Relaxed structures from a DFT study of interstitial B at the Σ5 (310)[001] symmetric tilt grain boundary in CsCl-type NiAl; one B atom per 0.52 nm² of boundary, pulled along its normal at 0 K with the lateral lattice held, 112-site bicrystal 5.7 Å across at its narrowest with boundaries 13 Å apart

They can include metastable forms, forms that only their symmetry keeps from distorting, and reference structures, such as a clean host or a free molecule. Many lattices were held, and may come from another functional. Learned potentials proposed many of the starting structures, and made any amorphous part.

A periodic cell (56 Al and 56 Ni atoms), relaxed in RPBE with the lattice held, which leaves a tensile stress of 16.0 GPa along z:
112
Lattice="5.8323 0 0 2.9162 9.2217 0 0 0 29.817" pbc="T T T"
Al 1.451 2.454 1.423
Al 4.367 2.454 1.423
Ni 2.909 7.016 1.385
Ni 5.826 7.018 1.386
Ni 2.91 4.392 2.225
Ni 5.825 4.394 2.217
Al 4.367 8.966 2.188
Al 7.283 8.966 2.187
Al 4.368 6.249 3.346
Al 7.283 6.249 3.347
Ni 2.909 1.61 3.407
Ni 5.825 1.609 3.408
Al 1.451 3.534 4.34
Al 4.368 3.534 4.34
Ni 2.909 8.148 4.315
Ni 5.825 8.149 4.313
Al 1.451 0.803 5.412
Al 4.367 0.802 5.412
Ni 2.909 5.412 5.374
Ni 5.826 5.413 5.375
Ni 2.909 2.709 6.408
Ni 5.826 2.709 6.407
Al 4.368 7.318 6.398
Al 7.284 7.318 6.399
Al 4.368 4.609 7.446
Al 7.284 4.61 7.446
Ni 5.826 9.22 7.446
Ni 8.742 9.22 7.447
Al 1.452 1.9 8.494
Al 4.367 1.901 8.494
Ni 2.91 6.511 8.484
Ni 5.825 6.509 8.489
Ni 2.91 3.806 9.517
Ni 5.827 3.807 9.517
Al 4.368 8.417 9.481
Al 7.284 8.416 9.481
Ni 2.91 1.072 10.581
Ni 5.826 1.072 10.578
Al 4.368 5.685 10.553
Al 7.285 5.685 10.553
Al 1.452 2.971 11.546
Al 4.369 2.971 11.546
Ni 2.91 7.611 11.487
Ni 5.827 7.609 11.482
Al 1.452 0.254 12.704
Al 4.368 0.254 12.704
Ni 2.91 4.827 12.67
Ni 5.826 4.826 12.675
Ni 2.909 2.203 13.506
Ni 5.826 2.202 13.508
Al 4.369 6.767 13.469
Al 7.284 6.766 13.469
Al 1.451 3.948 14.901
Al 4.368 3.948 14.901
Ni 2.907 8.474 14.897
Ni 5.824 8.474 14.908
Ni 2.908 2.201 16.295
Ni 5.824 2.202 16.294
Al 4.366 6.766 16.333
Al 7.284 6.765 16.333
Al 1.45 0.253 17.097
Al 4.368 0.253 17.098
Ni 2.908 4.826 17.13
Ni 5.825 4.824 17.127
Al 1.45 2.97 18.255
Al 4.367 2.971 18.255
Ni 2.909 7.609 18.32
Ni 5.825 7.61 18.316
Ni 2.909 1.072 19.222
Ni 5.825 1.071 19.224
Al 4.367 5.685 19.249
Al 7.282 5.685 19.248
Ni 2.909 3.807 20.283
Ni 5.825 3.807 20.285
Al 4.367 8.417 20.321
Al 7.282 8.417 20.321
Al 1.45 1.902 21.308
Al 4.366 1.902 21.308
Ni 2.908 6.511 21.314
Ni 5.824 6.51 21.316
Ni 2.908 0 22.356
Ni 5.824 0.001 22.354
Al 4.365 4.611 22.355
Al 7.283 4.611 22.355
Ni 2.908 2.712 23.394
Ni 5.824 2.712 23.397
Al 4.366 7.32 23.402
Al 7.283 7.321 23.402
Al 1.45 0.805 24.389
Al 4.366 0.805 24.389
Ni 2.908 5.416 24.43
Ni 5.824 5.416 24.425
Al 1.45 3.538 25.462
Al 4.366 3.537 25.461
Ni 2.907 8.15 25.488
Ni 5.824 8.15 25.486
Ni 2.908 1.612 26.392
Ni 5.824 1.612 26.391
Al 4.367 6.252 26.456
Al 7.282 6.252 26.456
Ni 2.908 4.397 27.581
Ni 5.825 4.398 27.587
Al 4.366 8.969 27.61
Al 7.282 8.969 27.61
Al 1.45 2.456 28.376
Al 4.366 2.456 28.377
Ni 2.909 7.021 28.416
Ni 5.825 7.022 28.417
Ni 2.91 0.749 29.802
Ni 5.826 0.746 29.812
Al 4.366 5.272 29.809
Al 7.282 5.272 29.809

A periodic cell (56 Al and 56 Ni atoms), relaxed in RPBE with the lattice held, which leaves a tensile stress of 17.6 GPa along z:
112
Lattice="5.8323 0 0 2.9162 9.2217 0 0 0 30.6157" pbc="T T T"
Al 1.452 2.395 1.471
Al 4.365 2.395 1.471
Ni 2.908 6.935 1.516
Ni 5.824 6.933 1.517
Ni 2.908 4.331 2.291
Ni 5.824 4.329 2.305
Al 4.366 8.906 2.295
Al 7.281 8.906 2.295
Ni 2.908 1.563 3.518
Ni 5.824 1.563 3.513
Al 4.366 6.198 3.49
Al 7.282 6.198 3.49
Al 1.45 3.495 4.464
Al 4.366 3.495 4.465
Ni 2.908 8.112 4.479
Ni 5.824 8.112 4.49
Ni 2.908 5.383 5.543
Ni 5.824 5.382 5.54
Al 1.449 0.783 5.57
Al 4.367 0.783 5.569
Ni 2.908 2.698 6.578
Ni 5.825 2.698 6.58
Al 4.366 7.299 6.588
Al 7.283 7.299 6.589
Al 4.367 4.602 7.646
Al 7.282 4.603 7.646
Ni 5.824 9.211 7.64
Ni 8.74 9.214 7.649
Al 1.45 1.905 8.701
Al 4.364 1.905 8.701
Ni 2.908 6.506 8.709
Ni 5.824 6.507 8.715
Ni 2.909 3.821 9.749
Ni 5.825 3.821 9.749
Al 4.367 8.423 9.72
Al 7.282 8.422 9.72
Ni 2.909 1.096 10.812
Ni 5.824 1.094 10.798
Al 4.366 5.709 10.826
Al 7.283 5.709 10.827
Al 1.449 3.008 11.803
Al 4.367 3.008 11.803
Ni 2.909 7.642 11.771
Ni 5.824 7.642 11.768
Al 1.45 0.299 12.993
Al 4.367 0.299 12.993
Ni 2.909 4.874 13.001
Ni 5.825 4.873 13.005
Ni 2.908 2.269 13.774
Ni 5.824 2.269 13.777
Al 4.366 6.813 13.817
Al 7.282 6.813 13.816
Al 1.45 3.924 15.297
Al 4.366 3.924 15.297
Ni 2.906 8.446 15.293
Ni 5.822 8.445 15.297
Ni 2.908 2.282 16.828
Ni 5.824 2.283 16.828
Al 4.365 6.822 16.783
Al 7.283 6.822 16.783
Al 1.45 0.311 17.605
Al 4.367 0.311 17.605
Ni 2.908 4.886 17.603
Ni 5.825 4.886 17.606
Al 1.451 3.02 18.8
Al 4.367 3.02 18.8
Ni 2.909 7.654 18.831
Ni 5.825 7.654 18.826
Ni 2.908 1.107 19.791
Ni 5.825 1.106 19.798
Al 4.367 5.723 19.774
Al 7.283 5.723 19.774
Ni 2.909 3.836 20.855
Ni 5.825 3.837 20.85
Al 4.368 8.436 20.879
Al 7.281 8.436 20.879
Al 1.45 1.92 21.898
Al 4.366 1.921 21.899
Ni 2.908 6.522 21.885
Ni 5.825 6.52 21.891
Ni 5.825 0.008 22.95
Ni 2.909 0.006 22.955
Al 4.367 4.618 22.955
Al 7.284 4.618 22.956
Ni 2.909 2.716 24.016
Ni 5.826 2.715 24.025
Al 4.366 7.317 24.009
Al 7.285 7.317 24.01
Al 1.451 0.8 25.027
Al 4.367 0.8 25.027
Ni 2.909 5.402 25.062
Ni 5.825 5.404 25.054
Al 1.45 3.515 26.134
Al 4.367 3.515 26.134
Ni 2.909 8.128 26.118
Ni 5.825 8.13 26.112
Ni 2.909 1.584 27.077
Ni 5.825 1.582 27.07
Al 4.369 6.217 27.113
Al 7.281 6.217 27.113
Ni 2.909 4.35 28.299
Ni 5.825 4.356 28.329
Al 4.366 8.927 28.301
Al 7.283 8.927 28.301
Al 1.45 2.413 29.122
Al 4.368 2.413 29.122
Ni 2.908 6.956 29.083
Ni 5.825 6.96 29.088
Ni 2.91 0.774 30.581
Ni 5.827 0.773 30.599
Al 4.366 5.295 30.599
Al 7.282 5.296 30.601

A periodic cell (56 Al and 56 Ni atoms), relaxed in RPBE with the lattice held, which leaves a tensile stress of 12.9 GPa along z:
112
Lattice="5.8323 0 0 2.9162 9.2217 0 0 0 31.015" pbc="T T T"
Al 1.447 1.891 1.543
Al 4.363 1.891 1.543
Ni 2.905 6.319 1.784
Ni 5.821 6.319 1.783
Al 4.362 8.103 2.79
Al 7.278 8.103 2.79
Ni 2.905 3.423 3.041
Ni 5.821 3.422 3.041
Ni 2.904 0.782 3.609
Ni 5.82 0.782 3.612
Al 4.363 5.37 3.721
Al 7.279 5.37 3.721
Ni 2.905 7.257 4.79
Ni 5.821 7.257 4.791
Al 1.448 2.601 4.882
Al 4.363 2.601 4.882
Ni 2.906 4.533 5.788
Ni 5.822 4.533 5.788
Al 4.363 9.126 5.757
Al 7.28 9.126 5.757
Al 4.363 6.414 6.783
Al 7.279 6.414 6.783
Ni 2.906 1.74 6.851
Ni 5.822 1.74 6.851
Al 1.447 3.673 7.765
Al 4.363 3.673 7.765
Ni 2.905 8.278 7.829
Ni 5.821 8.278 7.829
Al 1.447 0.933 8.835
Al 4.363 0.933 8.835
Ni 2.905 5.55 8.767
Ni 5.821 5.55 8.768
Ni 2.904 2.865 9.749
Ni 5.821 2.865 9.749
Al 4.363 7.413 9.815
Al 7.279 7.413 9.815
Ni 2.904 0.072 10.812
Ni 5.82 0.072 10.812
Al 4.363 4.703 10.841
Al 7.279 4.703 10.841
Al 1.447 2.005 11.717
Al 4.363 2.005 11.717
Ni 2.905 6.572 11.809
Ni 5.821 6.572 11.808
Al 4.364 8.459 12.88
Al 7.28 8.459 12.88
Ni 2.906 3.826 12.986
Ni 5.822 3.825 12.987
Ni 2.905 1.185 13.559
Ni 5.822 1.185 13.559
Al 4.364 5.725 13.809
Al 7.28 5.725 13.809
Ni 2.906 7.509 14.817
Ni 5.822 7.509 14.817
Al 1.447 2.716 15.056
Al 4.363 2.716 15.055
Al 4.364 7.329 17.051
Al 7.28 7.329 17.051
Ni 2.906 2.899 17.291
Ni 5.822 2.899 17.291
Al 1.449 1.115 18.298
Al 4.365 1.115 18.299
Ni 2.907 5.796 18.548
Ni 5.823 5.795 18.548
Ni 2.907 8.437 19.12
Ni 5.823 8.436 19.115
Al 1.449 3.848 19.228
Al 4.365 3.848 19.228
Ni 2.907 1.962 20.299
Ni 5.823 1.962 20.298
Al 4.364 6.618 20.388
Al 7.28 6.618 20.388
Al 1.448 0.092 21.264
Al 4.364 0.093 21.264
Ni 2.906 4.686 21.295
Ni 5.822 4.685 21.295
Al 1.448 2.804 22.291
Al 4.364 2.804 22.291
Ni 2.906 7.477 22.356
Ni 5.822 7.477 22.358
Ni 2.907 0.94 23.336
Ni 5.823 0.94 23.337
Al 4.364 5.545 23.272
Al 7.281 5.545 23.272
Ni 2.906 3.669 24.277
Ni 5.822 3.669 24.277
Al 4.364 8.285 24.34
Al 7.281 8.285 24.34
Al 1.448 1.804 25.323
Al 4.365 1.805 25.323
Ni 2.907 6.353 25.257
Ni 5.823 6.353 25.256
Al 1.448 4.516 26.349
Al 4.364 4.516 26.35
Ni 2.907 9.145 26.318
Ni 5.823 9.145 26.318
Al 4.364 7.213 27.225
Al 7.28 7.213 27.225
Ni 2.905 2.647 27.315
Ni 5.822 2.647 27.315
Al 1.447 0.76 28.386
Al 4.364 0.76 28.386
Ni 2.905 5.394 28.496
Ni 5.821 5.394 28.498
Ni 2.906 8.033 29.066
Ni 5.822 8.034 29.066
Al 1.447 3.493 29.316
Al 4.363 3.493 29.316
Ni 2.905 1.709 30.323
Ni 5.821 1.709 30.323
Al 4.363 6.501 30.563
Al 7.28 6.501 30.563

A periodic cell (56 Al and 56 Ni atoms), relaxed in RPBE with the lattice held, which leaves a tensile stress of 12.4 GPa along z:
112
Lattice="5.8323 0 0 2.9162 9.2217 0 0 0 30.8154" pbc="T T T"
Al 1.453 1.886 1.528
Al 4.37 1.886 1.528
Ni 2.911 6.318 1.768
Ni 5.828 6.318 1.768
Al 4.369 8.108 2.755
Al 7.286 8.108 2.755
Ni 2.912 3.436 2.999
Ni 5.828 3.436 2.999
Ni 2.911 0.785 3.579
Ni 5.827 0.786 3.573
Al 4.37 5.375 3.696
Al 7.286 5.375 3.696
Al 1.454 2.606 4.83
Al 4.371 2.606 4.83
Ni 2.912 7.259 4.752
Ni 5.828 7.26 4.751
Ni 5.829 4.531 5.75
Al 4.37 9.129 5.71
Al 7.287 9.129 5.71
Ni 2.913 4.531 5.75
Al 4.37 6.413 6.737
Al 7.286 6.413 6.737
Ni 2.913 1.746 6.79
Ni 5.829 1.746 6.792
Al 1.454 3.671 7.718
Al 4.37 3.671 7.718
Ni 2.912 8.279 7.769
Ni 5.828 8.279 7.769
Ni 2.912 5.545 8.716
Ni 5.828 5.545 8.717
Al 1.454 0.932 8.768
Al 4.37 0.932 8.768
Ni 2.911 2.857 9.696
Ni 5.827 2.856 9.695
Al 4.37 7.411 9.749
Al 7.286 7.411 9.749
Ni 2.911 0.071 10.736
Ni 5.827 0.071 10.736
Al 4.37 4.696 10.776
Al 7.286 4.696 10.776
Al 1.453 1.997 11.656
Al 4.37 1.997 11.656
Ni 2.912 6.565 11.736
Ni 5.828 6.565 11.735
Al 4.37 8.45 12.79
Al 7.286 8.45 12.79
Ni 2.913 3.818 12.907
Ni 5.829 3.817 12.911
Ni 2.912 1.168 13.488
Ni 5.828 1.168 13.488
Al 4.371 5.717 13.731
Al 7.287 5.717 13.731
Ni 2.912 7.508 14.718
Ni 5.828 7.509 14.718
Al 1.454 2.72 14.958
Al 4.37 2.72 14.958
Al 4.369 7.333 16.935
Al 7.285 7.333 16.935
Ni 2.911 2.901 17.175
Ni 5.827 2.901 17.175
Al 1.453 1.111 18.162
Al 4.37 1.111 18.162
Ni 2.911 5.783 18.406
Ni 5.827 5.783 18.406
Ni 2.911 8.433 18.983
Ni 5.828 8.434 18.985
Al 1.453 3.844 19.103
Al 4.37 3.844 19.103
Ni 2.911 1.96 20.159
Ni 5.828 1.959 20.159
Al 4.369 6.613 20.237
Al 7.285 6.613 20.237
Al 1.453 0.09 21.117
Al 4.369 0.09 21.117
Ni 2.911 4.688 21.157
Ni 5.827 4.688 21.158
Al 1.453 2.806 22.145
Al 4.369 2.806 22.145
Ni 2.91 7.473 22.198
Ni 5.826 7.473 22.197
Al 4.369 5.549 23.126
Al 7.286 5.549 23.126
Ni 2.912 0.939 23.178
Ni 5.828 0.94 23.177
Ni 2.911 3.674 24.125
Ni 5.827 3.675 24.124
Al 4.369 8.287 24.175
Al 7.286 8.287 24.175
Ni 2.912 6.363 25.103
Ni 5.828 6.363 25.103
Al 1.453 1.808 25.157
Al 4.37 1.808 25.157
Ni 2.912 9.148 26.143
Ni 5.828 9.148 26.143
Al 1.453 4.524 26.184
Al 4.369 4.524 26.184
Ni 2.911 2.655 27.143
Ni 5.827 2.654 27.143
Al 4.369 7.223 27.063
Al 7.285 7.223 27.063
Al 1.453 0.769 28.198
Al 4.369 0.769 28.198
Ni 2.91 5.402 28.317
Ni 5.826 5.402 28.317
Ni 2.911 8.051 28.896
Ni 5.827 8.051 28.896
Al 1.452 3.502 29.139
Al 4.368 3.502 29.139
Ni 2.911 1.71 30.126
Ni 5.827 1.711 30.126
Al 4.369 6.5 30.366
Al 7.285 6.5 30.366
